Relaxed structures from a DFT study of these cases:
- a Ga vacancy with added 3 H near the interface of amorphous Al2O3 on β-Ga2O3(-201)
- a Ga vacancy near the interface of amorphous Al2O3 on β-Ga2O3(-201)

They can include metastable forms and reference structures, such as a clean host or a free molecule. Learned potentials proposed many of the starting structures, and made any amorphous part.

A periodic cell (Al48Ga59H3O162, charge +1, net moment 1 μB), relaxed in r2SCAN:
272
Lattice="10.5862 0 0 0.3246 10.5813 0 0 0 25.3893" pbc="T T T"
Al 0.448 9.941 0.027
Ga 5.958 8.688 0.129
Ga 3.67 6.667 0.214
Ga 9.872 2.258 0.344
Ga 7.817 0.149 0.421
Ga 1.687 4.233 0.457
O 3.377 4.862 0.801
O 5.441 6.947 0.773
O 7.606 9.072 1.019
O 0.983 2.662 1.074
O 6.203 4.021 1.149
O 0.394 5.513 1.063
O 4.758 9.959 1.097
O 9.584 0.472 1.166
O 3.879 1.915 1.235
O 8.386 6.135 1.155
O 6.649 1.44 1.251
O 2.602 7.703 1.271
O 10.484 8.496 1.296
O 1.843 10.435 1.303
O 8.808 3.392 1.39
Ga 6.461 5.885 2.005
Ga 4.345 3.764 2.072
Ga 2.079 1.601 2.229
Ga 1.038 7.19 2.239
Ga 8.693 8.027 2.183
Ga 3.21 9.28 2.164
Ga 5.069 0.795 2.419
Ga 7.274 2.898 2.476
Ga 9.385 4.949 2.474
Ga 10.843 10.117 2.624
O 2.766 3.217 3.14
O 4.947 5.307 3.106
O 7.125 7.359 3.141
O 3.32 0.388 3.295
O 5.512 2.522 3.326
O 7.673 4.634 3.346
O 9.903 6.718 3.253
O 2.08 6.031 3.406
O 4.296 8.19 3.401
O 1.494 8.837 3.393
O 9.262 9.449 3.447
O 0.633 1.076 3.483
O 6.466 10.255 3.495
O 8.335 1.762 3.585
O 10.53 3.924 3.551
Ga 3.796 6.493 3.931
Ga 5.997 8.535 4.002
Ga 10.016 2.265 4.146
Ga 1.667 4.359 4.055
Ga 7.8 0.102 4.157
Ga 9.784 6.879 5.133
Ga 3.211 0.527 5.157
Ga 5.4 2.637 5.187
Ga 7.583 4.761 5.194
Ga 1.401 8.961 5.233
O 4.919 0.949 5.714
O 7.097 3.075 5.739
O 9.288 5.2 5.708
O 0.885 7.28 5.727
O 3.091 9.43 5.736
O 3.707 6.592 5.83
O 4.246 3.828 5.928
O 1.513 4.482 5.914
O 6.444 5.958 5.932
O 8.64 8.058 5.944
O 5.899 8.707 5.886
O 7.706 0.259 5.997
O 2.08 1.722 5.96
O 9.886 2.389 5.992
O 10.816 10.166 5.987
Ga 4.884 5.365 6.918
Ga 1.935 6.2 6.916
Ga 4.165 8.342 6.883
Ga 0.524 1.144 6.988
Ga 8.122 2.029 7.003
Ga 2.703 3.252 6.977
Ga 10.303 4.143 6.975
Ga 7.104 7.473 6.953
Ga 9.261 9.584 6.993
Ga 6.284 10.487 6.981
O 5.335 7.114 7.933
O 2.625 7.729 7.908
O 9.332 0.783 8.008
O 6.569 1.451 8.016
O 0.933 2.911 7.989
O 8.753 3.566 8.017
O 3.138 5.007 7.957
O 0.364 5.665 7.964
O 7.5 9.234 7.995
O 4.745 9.88 7.976
O 1.58 0.048 8.186
O 3.745 2.183 8.21
O 5.921 4.326 8.206
O 8.132 6.426 8.229
O 10.321 8.51 8.216
Ga 1.483 8.896 8.644
Ga 3.263 0.501 8.754
Ga 5.419 2.66 8.793
Ga 7.607 4.763 8.811
Ga 9.832 6.838 8.842
Ga 9.146 1.018 9.847
Ga 0.765 3.131 9.846
Ga 2.93 5.203 9.832
Ga 5.247 7.212 9.776
Ga 7.395 9.392 9.857
H 10.797 9.66 10.152
O 0.27 1.44 10.4
O 2.486 3.489 10.39
O 4.64 5.618 10.417
O 1.703 6.379 10.435
O 6.865 7.728 10.429
O 9.083 9.872 10.443
O 4.042 8.485 10.475
O 1.073 9.304 10.472
O 5.885 0.024 10.599
O 3.092 0.609 10.634
O 8.009 2.198 10.634
O 10.191 4.321 10.623
O 5.267 2.797 10.658
O 7.436 4.931 10.672
O 9.62 7.057 10.697
H 3.378 7.929 10.929
Ga 1.308 0.359 11.602
Ga 6.474 1.596 11.649
Ga 4.669 10.046 11.592
Ga 3.511 2.481 11.667
Ga 8.673 3.744 11.682
Ga 5.666 4.574 11.711
Ga 0.344 5.898 11.659
Ga 7.866 6.642 11.725
Ga 10.014 8.699 11.872
O 1.974 1.827 12.648
H 2.649 8.634 12.587
O 10.698 10.321 12.643
O 4.699 1.196 12.704
O 6.897 3.327 12.741
O 4.099 4.012 12.675
O 6.287 6.106 12.706
O 8.4 8.214 12.703
O 2.814 9.605 12.718
O 7.499 0.497 12.837
O 9.712 2.622 12.835
O 1.298 4.736 12.828
O 9.052 5.422 12.788
O 5.602 8.966 12.824
O 3.418 6.959 12.909
O 0.492 7.512 12.877
Ga 9.201 0.95 13.35
Ga 0.822 3.068 13.385
Ga 2.953 5.287 13.427
Ga 7.273 9.425 13.42
Ga 5.095 7.297 13.452
Al 4.64 1.256 14.506
Al 6.859 3.413 14.532
Al 2.771 9.768 14.525
Al 9.113 5.511 14.594
Al 0.529 7.635 14.642
O 6.267 1.79 15.001
O 4.432 10.203 14.964
O 8.514 3.892 15.096
O 1.27 0.288 15.178
O 9.061 1.008 15.192
O 0.718 2.96 15.222
O 5.642 4.56 15.215
O 2.853 5.087 15.249
O 10.744 5.967 15.159
O 2.135 8.261 15.189
O 3.501 2.344 15.349
O 8.001 6.703 15.335
O 5.328 7.42 15.308
O 7.23 9.54 15.263
O 9.966 8.778 15.427
Al 6.409 6.102 15.913
Al 1.84 1.773 16.015
Al 7.292 0.705 16.097
Al 4.037 3.939 16.071
Al 9.616 2.762 16.22
Al 5.554 9.079 16.174
Al 10.474 10.381 16.183
Al 1.337 5.161 16.431
Al 8.441 8.301 16.421
Al 2.326 8.321 16.988
O 5.652 0.155 17.106
O 0.079 1.401 17.14
O 7.942 2.263 17.086
O 10.458 4.185 17.206
O 8.704 10.222 17.241
O 6.732 8.107 17.345
O 3.928 9.083 17.263
O 2.631 4.176 17.411
O 6.895 5.276 17.396
O 1.494 6.791 17.359
O 1.019 9.472 17.48
O 2.594 1.073 17.55
O 5.078 3.515 17.675
O 9.291 7.215 17.717
Al 4.079 0.174 17.918
Al 6.947 3.432 18.09
Al 1.075 0.458 18.274
Al 8.178 5.966 18.362
Al 3.784 4.125 18.714
Al 0.31 7.432 18.674
Al 7.712 0.523 18.766
Al 10.184 4.129 18.93
O 8.43 4.277 18.991
Al 6.587 8.28 19.115
O 6.615 1.923 19.199
O 10.666 5.781 19.569
O 2.046 7.933 19.636
O 4.335 0.464 19.671
O 4.127 5.577 19.654
O 7.454 6.826 19.726
O 4.88 8.355 19.708
O 7.507 9.646 19.716
O 9.098 0.707 19.884
O 0.427 2.901 19.883
O 10.237 8.645 19.916
O 1.091 0.205 19.951
O 3.452 2.957 20.002
Al 3.562 7.191 20.113
Al 5.174 2.086 20.289
Al 1.914 3.102 20.832
Al 4.39 9.728 20.797
Al 10.532 1.311 20.941
Al 1.201 9.132 20.879
Al 8.972 9.605 20.923
O 5.782 3.734 20.964
Al 4.99 5.312 21.333
Al 0.293 5.836 21.317
Al 7.948 6.5 21.398
O 1.636 4.687 21.681
O 9.209 5.252 21.838
O 4.048 6.878 21.796
O 2.881 9.458 21.764
O 8.612 8.041 21.937
O 10.557 10.26 21.914
O 5.358 1.489 21.979
O 1.543 1.843 21.961
O 0.849 7.37 21.984
O 6.368 6.249 22.072
O 5.52 9.326 22.082
O 9.454 2.216 22.212
O 7.782 0.005 22.301
Al 6.122 0.086 22.752
Al 5.58 3.15 22.769
O 4.262 4.42 22.762
Al 5.451 7.651 22.83
Al 8.861 3.749 22.894
Al 9.225 0.659 23.231
Al 2.626 4.774 23.183
O 7.171 3.71 23.487
Al 3.086 9.423 23.563
Al 1.725 1.73 23.691
Al 0.956 7.386 23.73
Al 8.602 8.271 23.705
O 6.891 7.961 23.989
O 3.041 0.542 24.101
O 2.044 3.417 24.153
O 2.171 6.156 24.2
O 9.849 7.031 24.236
O 4.244 8.167 24.183
O 1.502 8.968 24.247
O 0.215 1.036 24.344
O 5.257 2.421 24.408
O 9.744 4.141 24.391
O 9.39 9.727 24.387
O 6.185 10.501 24.501
O 8.247 1.669 24.66
Al 6.808 2.881 25.148
Al 4.479 0.974 25.151
Al 9.577 5.643 25.296

A periodic cell (Al48Ga59H3O162, charge +1, net moment 1 μB), relaxed in r2SCAN:
272
Lattice="10.5862 0 0 0.3246 10.5813 0 0 0 25.3893" pbc="T T T"
Al 0.438 9.941 0.032
Ga 5.946 8.691 0.134
Ga 3.657 6.669 0.224
Ga 7.801 0.156 0.426
Ga 9.856 2.261 0.352
Ga 1.674 4.236 0.466
O 3.363 4.866 0.809
O 5.427 6.951 0.779
O 7.594 9.078 1.021
O 0.966 2.665 1.078
O 0.385 5.519 1.067
O 4.744 9.966 1.098
O 9.569 0.476 1.168
O 3.863 1.922 1.24
O 6.184 4.032 1.158
O 8.374 6.142 1.154
O 6.634 1.45 1.254
O 2.585 7.71 1.272
O 10.471 8.501 1.297
O 1.828 10.439 1.307
O 8.784 3.4 1.388
Ga 6.44 5.892 2.018
Ga 4.326 3.772 2.086
Ga 2.061 1.607 2.237
Ga 1.024 7.196 2.245
Ga 8.677 8.031 2.185
Ga 3.194 9.284 2.169
Ga 5.047 0.805 2.428
Ga 7.252 2.911 2.485
Ga 9.363 4.958 2.479
Ga 10.827 10.122 2.628
O 4.925 5.317 3.121
O 7.106 7.368 3.143
O 2.744 3.224 3.15
O 3.299 0.392 3.297
O 5.489 2.536 3.331
O 9.883 6.727 3.252
O 7.651 4.648 3.352
O 2.063 6.037 3.416
O 4.276 8.193 3.405
O 1.476 8.841 3.397
O 9.245 9.457 3.447
O 0.612 1.084 3.486
O 6.446 10.259 3.491
O 8.317 1.772 3.582
O 10.511 3.934 3.552
Ga 3.774 6.502 3.956
Ga 5.975 8.541 4.009
Ga 7.78 0.112 4.148
Ga 9.995 2.276 4.147
Ga 1.646 4.368 4.07
Ga 9.747 6.89 5.131
Ga 3.189 0.53 5.16
Ga 5.37 2.663 5.195
Ga 7.549 4.78 5.205
Ga 1.38 8.957 5.239
O 4.896 0.967 5.698
O 7.073 3.088 5.735
O 9.259 5.21 5.708
O 0.847 7.282 5.728
O 3.064 9.436 5.741
O 1.488 4.489 5.93
O 6.402 5.969 5.945
O 3.666 6.607 5.854
O 8.596 8.064 5.935
O 5.862 8.719 5.887
O 7.685 0.272 5.987
O 2.061 1.726 5.965
O 9.865 2.4 5.992
O 4.219 3.849 5.952
O 10.798 10.168 5.988
Ga 1.9 6.224 6.941
Ga 4.112 8.353 6.922
Ga 0.5 1.15 6.976
Ga 8.098 2.045 7.01
Ga 2.681 3.261 6.988
Ga 10.277 4.153 6.98
Ga 4.846 5.394 6.959
Ga 7.048 7.493 6.959
Ga 9.22 9.597 6.969
Ga 6.255 10.502 6.961
O 2.533 7.779 7.92
O 4.712 9.915 7.942
O 9.315 0.792 7.999
O 6.539 1.464 7.994
O 0.915 2.904 7.987
O 8.72 3.587 8.005
O 3.1 5.033 7.992
O 0.333 5.668 7.978
O 5.285 7.137 7.968
O 7.459 9.244 7.977
O 1.537 0.082 8.227
O 3.712 2.188 8.228
O 5.888 4.333 8.217
O 8.088 6.438 8.222
O 10.25 8.529 8.205
Ga 1.377 8.963 8.668
Ga 3.244 0.492 8.776
Ga 5.394 2.66 8.791
Ga 7.57 4.777 8.805
Ga 9.786 6.851 8.799
Ga 0.819 3.032 9.839
Ga 5.157 7.319 9.847
Ga 7.37 9.37 9.834
Ga 9.205 0.931 9.85
Ga 2.933 5.242 9.875
O 0.335 1.336 10.4
O 2.492 3.511 10.421
O 4.647 5.65 10.437
O 6.881 7.706 10.433
O 9.064 9.819 10.403
O 4.096 8.636 10.464
O 5.94 0.065 10.572
O 3.11 0.664 10.648
O 8.061 2.13 10.636
O 10.188 4.191 10.591
O 1.694 6.368 10.561
O 1.253 8.96 10.575
O 5.299 2.807 10.658
O 7.463 4.91 10.677
O 9.657 7.004 10.682
H 1.718 8.072 10.716
Ga 4.746 10.015 11.526
Ga 1.391 0.322 11.633
Ga 0.27 5.691 11.565
Ga 10.064 8.744 11.641
Ga 6.511 1.572 11.652
Ga 3.545 2.462 11.662
Ga 8.661 3.666 11.668
Ga 5.683 4.579 11.684
Ga 7.884 6.645 11.714
H 2.947 8.698 12.475
O 10.748 10.28 12.586
O 4.752 1.191 12.695
O 2.01 1.82 12.673
O 6.935 3.311 12.733
O 4.129 4.005 12.674
O 6.312 6.099 12.718
O 8.557 8.184 12.694
O 7.549 0.458 12.842
O 9.74 2.587 12.841
O 1.292 4.722 12.849
O 9.122 5.41 12.758
H 1.604 7.45 12.751
O 5.682 8.955 12.833
O 2.901 9.643 12.751
O 0.646 7.552 12.95
O 3.388 6.963 12.989
Ga 9.255 0.901 13.339
Ga 0.843 3.04 13.399
Ga 2.973 5.243 13.43
Ga 5.107 7.304 13.438
Ga 7.372 9.364 13.414
Al 4.675 1.236 14.49
Al 6.886 3.391 14.524
Al 9.133 5.499 14.577
Al 2.81 9.753 14.553
Al 0.55 7.639 14.781
O 6.298 1.77 14.994
O 4.472 10.188 14.984
O 8.54 3.883 15.08
O 1.296 0.28 15.176
O 9.096 0.989 15.187
O 0.746 2.957 15.238
O 5.663 4.534 15.207
O 10.753 5.958 15.166
O 2.165 8.26 15.242
O 3.535 2.324 15.347
O 2.866 5.059 15.253
O 8.02 6.691 15.316
O 5.348 7.407 15.305
O 7.274 9.512 15.266
O 9.976 8.78 15.462
Al 6.427 6.08 15.888
Al 1.873 1.763 16.013
Al 7.321 0.695 16.091
Al 4.061 3.919 16.074
Al 9.639 2.758 16.222
Al 5.581 9.067 16.172
Al 10.489 10.387 16.212
Al 1.353 5.134 16.442
Al 8.439 8.302 16.434
O 5.691 0.148 17.111
O 0.099 1.401 17.148
O 7.961 2.266 17.072
Al 2.355 8.32 17.051
O 10.469 4.18 17.212
O 3.961 9.081 17.281
O 8.726 10.225 17.253
O 2.645 4.163 17.418
O 6.909 5.27 17.382
O 1.485 6.787 17.353
O 6.748 8.104 17.354
O 1.043 9.483 17.491
O 2.621 1.07 17.553
O 5.092 3.511 17.678
O 9.294 7.208 17.718
Al 4.112 0.174 17.918
Al 6.963 3.425 18.083
Al 1.101 0.469 18.283
Al 8.178 5.961 18.362
Al 3.797 4.119 18.721
Al 0.303 7.422 18.684
Al 7.713 0.514 18.77
Al 10.189 4.125 18.936
O 8.435 4.273 18.989
Al 6.594 8.274 19.123
O 6.627 1.922 19.197
O 10.674 5.776 19.575
O 2.065 7.937 19.612
O 4.354 0.462 19.673
O 4.134 5.575 19.658
O 7.458 6.818 19.73
O 4.891 8.349 19.718
O 7.518 9.638 19.721
O 9.101 0.715 19.888
O 0.435 2.899 19.888
O 10.246 8.638 19.917
O 1.093 0.21 19.958
O 3.459 2.952 20.007
Al 3.571 7.188 20.121
Al 5.188 2.086 20.295
Al 1.922 3.101 20.839
Al 4.397 9.727 20.801
Al 1.203 9.128 20.878
Al 8.982 9.594 20.93
Al 10.535 1.314 20.952
O 5.788 3.732 20.97
Al 4.993 5.309 21.341
Al 0.295 5.832 21.324
Al 7.949 6.496 21.405
O 1.639 4.685 21.687
O 9.21 5.248 21.841
O 4.048 6.874 21.802
O 2.884 9.455 21.761
O 8.613 8.037 21.944
O 10.558 10.258 21.915
O 5.364 1.488 21.984
O 1.543 1.844 21.969
O 0.859 7.367 21.982
O 6.369 6.249 22.077
O 5.523 9.326 22.087
O 9.452 2.216 22.215
O 7.784 0.003 22.299
Al 6.125 0.085 22.759
Al 5.58 3.147 22.778
O 4.26 4.415 22.764
Al 5.45 7.652 22.837
Al 8.857 3.748 22.903
Al 9.223 0.657 23.237
Al 2.626 4.773 23.192
O 7.167 3.714 23.495
Al 3.081 9.426 23.565
Al 1.719 1.732 23.701
Al 0.955 7.388 23.731
Al 8.598 8.27 23.712
O 6.886 7.961 23.996
O 3.037 0.544 24.103
O 2.039 3.419 24.161
O 2.17 6.16 24.202
O 9.848 7.03 24.235
O 4.24 8.173 24.185
O 1.496 8.972 24.246
O 0.207 1.037 24.347
O 5.251 2.423 24.415
O 9.74 4.143 24.397
O 9.384 9.727 24.389
O 6.183 10.504 24.507
O 8.238 1.67 24.662
Al 4.472 0.976 25.16
Al 6.799 2.888 25.161
Al 9.57 5.646 25.301

A periodic cell (Al48Ga59H3O162), relaxed in r2SCAN:
272
Lattice="10.5862 0 0 0.3246 10.5813 0 0 0 25.3893" pbc="T T T"
Al 0.439 9.954 0.022
Ga 5.949 8.697 0.12
Ga 3.657 6.676 0.212
Ga 9.856 2.274 0.338
Ga 7.807 0.16 0.412
Ga 1.666 4.256 0.436
O 3.355 4.874 0.819
O 5.426 6.958 0.783
O 7.581 9.094 1.036
O 0.96 2.692 1.082
O 0.373 5.535 1.069
O 4.744 9.969 1.101
O 9.57 0.487 1.174
O 3.861 1.929 1.234
O 6.181 4.033 1.159
O 8.361 6.149 1.159
O 6.63 1.446 1.265
O 2.588 7.71 1.281
O 10.464 8.51 1.305
O 1.828 10.449 1.307
O 8.787 3.4 1.404
Ga 6.434 5.899 2.018
Ga 4.319 3.776 2.08
Ga 2.056 1.619 2.221
Ga 1.014 7.206 2.239
Ga 8.667 8.041 2.183
Ga 3.191 9.294 2.16
Ga 5.051 0.805 2.414
Ga 7.248 2.909 2.479
Ga 9.357 4.962 2.472
Ga 10.819 10.131 2.622
O 4.916 5.325 3.123
O 2.742 3.227 3.157
O 7.096 7.377 3.156
O 3.296 0.404 3.291
O 5.484 2.535 3.336
O 9.867 6.733 3.255
O 7.644 4.649 3.353
O 2.049 6.048 3.416
O 4.266 8.208 3.412
O 1.466 8.852 3.399
O 0.609 1.094 3.483
O 9.237 9.463 3.452
O 6.433 10.272 3.517
O 8.304 1.778 3.601
O 10.499 3.945 3.562
Ga 3.76 6.515 3.94
Ga 5.964 8.552 4.016
Ga 9.989 2.28 4.143
Ga 1.637 4.376 4.058
Ga 7.775 0.114 4.162
Ga 3.162 0.549 5.144
Ga 9.721 6.905 5.128
Ga 5.359 2.655 5.194
Ga 7.541 4.779 5.202
Ga 1.342 8.986 5.239
O 4.861 0.972 5.734
O 9.243 5.225 5.72
O 0.821 7.304 5.722
O 3.033 9.461 5.735
O 7.051 3.096 5.758
O 3.643 6.635 5.849
O 2.035 1.75 5.949
O 4.204 3.869 5.908
O 1.471 4.518 5.922
O 6.389 5.985 5.914
O 8.566 8.083 5.931
O 5.822 8.736 5.906
O 7.653 0.275 6.003
O 9.846 2.415 5.992
O 10.75 10.197 5.962
Ga 2.65 3.294 6.943
Ga 4.84 5.398 6.907
Ga 7.033 7.503 6.949
Ga 4.056 8.36 6.903
Ga 0.463 1.169 6.968
Ga 8.081 2.038 7.022
Ga 10.267 4.165 6.987
Ga 1.864 6.271 6.951
Ga 9.199 9.61 6.987
Ga 6.224 10.494 6.99
O 5.27 7.129 7.945
O 2.491 7.821 7.945
O 9.29 0.793 8.006
O 6.514 1.46 8.006
O 0.902 2.932 7.996
O 8.715 3.583 8.011
O 3.1 5.059 7.954
O 0.323 5.684 7.984
O 7.413 9.245 8.008
O 4.638 9.921 7.999
O 1.504 0.104 8.171
O 3.712 2.263 8.177
O 5.874 4.354 8.21
O 8.065 6.428 8.197
O 10.233 8.528 8.183
Ga 3.164 0.617 8.723
Ga 5.397 2.675 8.794
Ga 7.571 4.768 8.807
Ga 9.754 6.861 8.799
Ga 1.328 9.013 8.77
H 4.357 9.124 9.463
Ga 3.014 5.131 9.81
Ga 5.303 7.158 9.806
Ga 9.215 0.907 9.879
Ga 0.771 3.057 9.872
Ga 7.365 9.381 9.892
O 4.24 8.606 10.297
O 0.322 1.362 10.418
O 2.488 3.489 10.393
O 6.934 7.665 10.415
O 9.052 9.814 10.435
O 4.661 5.599 10.456
O 1.758 6.282 10.545
O 5.873 0.01 10.635
O 3.136 0.669 10.581
O 8.043 2.125 10.624
O 1.209 9.118 10.586
O 5.29 2.793 10.652
O 10.217 4.264 10.654
O 7.458 4.894 10.671
O 9.663 6.979 10.655
H 1.994 7.222 10.652
Ga 1.391 0.174 11.604
Ga 6.495 1.538 11.646
Ga 3.517 2.413 11.656
Ga 8.674 3.658 11.658
Ga 5.712 4.517 11.719
Ga 7.916 6.641 11.732
Ga 10.176 8.711 11.669
Ga 4.62 10.027 11.677
Ga 0.229 5.812 11.764
O 1.983 1.806 12.611
O 4.748 1.208 12.715
O 6.926 3.303 12.74
O 4.123 3.975 12.659
O 6.311 6.075 12.695
O 8.53 8.194 12.652
O 2.982 9.697 12.664
O 10.745 10.263 12.67
O 9.703 2.579 12.843
O 1.297 4.669 12.839
O 9.082 5.395 12.792
O 0.559 7.444 12.832
H 2.834 7.531 12.825
O 5.696 8.908 12.8
O 7.529 0.469 12.85
O 3.503 6.823 12.885
Ga 9.244 0.884 13.347
Ga 0.822 2.978 13.378
Ga 7.382 9.367 13.403
Ga 2.945 5.121 13.463
Ga 5.204 7.294 13.48
Al 2.795 9.774 14.402
Al 4.669 1.227 14.518
Al 6.885 3.388 14.539
Al 9.13 5.492 14.616
Al 0.526 7.639 14.596
O 4.461 10.168 14.948
O 6.294 1.772 15.01
O 8.536 3.873 15.095
O 10.764 5.964 15.143
O 2.16 8.25 15.107
O 1.299 0.262 15.154
O 9.086 0.99 15.189
O 0.741 2.931 15.215
O 5.665 4.545 15.208
O 7.254 9.501 15.248
O 3.524 2.329 15.35
O 2.887 5.081 15.266
O 8.003 6.685 15.315
O 5.319 7.383 15.315
O 9.978 8.764 15.411
Al 6.429 6.085 15.934
Al 1.857 1.733 16.011
Al 7.309 0.679 16.109
Al 4.064 3.913 16.099
Al 9.641 2.732 16.216
Al 5.557 9.076 16.161
Al 10.5 10.364 16.172
Al 1.346 5.165 16.448
Al 8.456 8.31 16.433
Al 2.338 8.324 16.92
O 5.647 0.136 17.074
O 0.107 1.383 17.127
O 7.971 2.248 17.088
O 10.473 4.174 17.191
O 3.942 9.058 17.248
O 8.716 10.201 17.233
O 1.509 6.801 17.333
O 6.736 8.082 17.331
O 2.641 4.182 17.421
O 6.925 5.253 17.401
O 1.043 9.463 17.446
O 2.606 1.051 17.548
O 5.085 3.526 17.664
O 9.305 7.199 17.704
Al 4.089 0.149 17.917
Al 6.967 3.41 18.097
Al 1.08 0.433 18.283
Al 8.205 5.952 18.368
Al 3.798 4.122 18.721
Al 0.33 7.439 18.684
Al 7.778 0.557 18.805
Al 10.206 4.111 18.921
O 8.454 4.262 18.993
Al 6.611 8.282 19.106
O 6.605 1.927 19.176
O 10.697 5.755 19.55
O 2.081 7.907 19.636
O 4.351 0.451 19.669
O 4.16 5.569 19.659
O 7.466 6.817 19.719
O 4.906 8.349 19.708
O 7.527 9.647 19.697
O 9.124 0.701 19.886
O 0.451 2.88 19.862
O 10.282 8.596 19.918
O 1.151 0.179 19.954
O 3.471 2.948 20.001
Al 3.591 7.183 20.109
Al 5.196 2.073 20.282
Al 1.925 3.077 20.823
Al 4.392 9.72 20.796
Al 10.511 1.284 20.896
Al 1.21 9.111 20.851
Al 9.036 9.619 20.856
O 5.797 3.729 20.974
Al 5.014 5.308 21.339
Al 0.313 5.833 21.299
Al 7.97 6.509 21.393
O 1.649 4.67 21.67
O 9.226 5.252 21.835
O 4.07 6.871 21.798
O 2.894 9.437 21.771
O 8.623 8.047 21.922
O 10.58 10.252 21.919
O 5.373 1.485 21.981
O 1.558 1.831 21.956
O 0.882 7.336 22.003
O 6.392 6.25 22.076
O 5.524 9.326 22.085
O 9.478 2.223 22.235
O 8.122 10.563 22.315
Al 6.139 0.079 22.745
Al 5.59 3.147 22.764
O 4.273 4.422 22.77
Al 5.464 7.651 22.824
Al 8.874 3.75 22.892
Al 9.241 0.658 23.208
Al 2.631 4.771 23.171
O 7.176 3.719 23.493
Al 3.082 9.421 23.558
Al 1.719 1.73 23.679
Al 0.955 7.382 23.735
Al 8.604 8.304 23.67
O 6.897 7.973 23.993
O 3.036 0.541 24.105
O 2.042 3.418 24.152
O 2.169 6.143 24.217
O 9.841 7.054 24.24
O 4.246 8.167 24.189
O 1.503 8.963 24.263
O 0.216 1.04 24.357
O 5.255 2.432 24.411
O 9.735 4.157 24.409
O 9.39 9.741 24.401
O 6.181 10.51 24.503
O 8.237 1.685 24.676
Al 4.471 0.986 25.144
Al 6.804 2.898 25.147
Al 9.557 5.67 25.294
